First-principles data

DFT-LDA gives Se [Pm-3m] a B_0 of 83 GPa. Measurements on Se (phase not stated) find a bulk modulus of 9.1 GPa (measurement temperature between 1 and 300 K).

rev-vdW-DF2 gives SeOCl2 [P21/m] (remark: doubtful: it relaxed to a cell whose proportions differ from the given one's by over 8%) a B_0 of 10 GPa.